[HSE06] Mn₆Te₅S in R32, No. 155 (remark: not the ground state; doubtful: it relaxed to a cell whose proportions differ from the given one's by over 8%): atomic volume = 24.5 Å^3/atom
[PBEsol] TiNbMoAl₂ in P-1, No. 2, uniaxial [001] strain of +2%, laterally clamped: electronic density of states near the Fermi level (within about 0.2 eV) = 0.779 states/eV per atom, E_strained − E_unstrained = 4.241 meV/atom, uniaxial stress (tension positive) = 4.521 GPa
[r²SCAN] Sr₃TiSnO₇ in I4mm, No. 107: atomic volume = 13.6 Å^3/atom
[sX-LDA] Ca₂C in Fm-3m, No. 225: computed VBM–CBM gap = 0.53 eV
[optPBE-vdW] Ga₆AlN₃Sb₄ in Imm2, No. 44 (remark: doubtful: it includes the strain energy of another functional's geometry): formation energy = 0.11 eV/atom
[LAK] infinite-layer LaNiO₂, 5 GPa: net spin moment = 0.24 μB/atom
[r²SCAN] VNb₂TaSi₄ in Pmmm, No. 47, 12 GPa: electronic density of states near the Fermi level (within about 0.2 eV) = 0.518 states/eV per atom
[PET-OMat-S (machine-learned potential)] Pu₂Pt₂Ga in P4/mbm, No. 127 (remark: not the ground state): lowest optical-branch frequency at the BZ center (negative for an imaginary mode) = 35.76 cm^-1
[vdW-DF3-opt2] In4Al2P5As in P3m1, -0.8% biaxial strain in the (0001) plane: computed VBM–CBM gap = 0.64 eV
[HSE06] Ta2Co5NiAl4 in I4/mmm: electronic density of states near the Fermi level (within about 0.4 eV) = 0.280 states/eV per atom
[PBEsol] YRu₃AlSn in P6₃/mmc, No. 194: electronic density of states near the Fermi level (within about 0.4 eV) = 1.137 states/eV per atom, configurational energy (P-6m2 ordering taken as zero) = 21.57 meV/atom
[PBEsol] TiW₃Si₂C₆ in P3m1, No. 156: formation energy = 0.26 eV/atom
[PBEsol+D3] C₁₀H₅ClF₂P₂OS in P-1, No. 2: computed VBM–CBM gap = 1.92 eV
[PET-OMat-S (machine-learned potential)] Mg₂Pt₉Ru in P4/mmm, No. 123: Voigt–Reuss–Hill shear modulus = 78.67 GPa, E_Hill = 208.2 GPa, elastic stiffness constant C11 = 271.1 GPa, elastic stiffness constant C12 = 165.1 GPa, elastic stiffness constant C13 = 156.0 GPa, elastic stiffness constant C33 = 273.1 GPa
[optPBE-vdW] ZrOsCoGa in F-43m, No. 216: atomic volume = 15.2 Å^3/atom
[LDA] NbWSe₄ in Cm, No. 8 (remark: doubtful: it includes the strain energy of another functional's geometry): formation energy = -0.74 eV/atom
[r²SCAN] Mg₂Sc₂O₅ in P6₃/mmc, No. 194: electron effective mass m* = 0.78 m_e
[MACE-MPA-0 (machine-learned potential)] NbMnGa in P63/mmc (remark: without LO-TO splitting): ω_max(Γ) = 225 cm^-1
[r²SCAN] PbGeS₂O₈ in R-3m, No. 166: formation energy = -1.43 eV/atom
[SG4] Hf2Ti2N in Cmmm: atomic volume = 16.2 Å^3/atom
[HSE06] Ca2LaNbO6 in P21/c: computed VBM–CBM gap = 4.83 eV
[HSE06] Ga6AlPSb6 in Imm2: formation energy = -0.28 eV/atom
[PBEsol] CdSiN₂ in R-3m, No. 166, in the unit cell of CdCN₂: elastic stiffness constant C44 = -60.56 GPa
[PBEsol+DMFT] Ru₆Al₂GaB₆ in C2/m, No. 12: computed VBM–CBM gap = 0.00 eV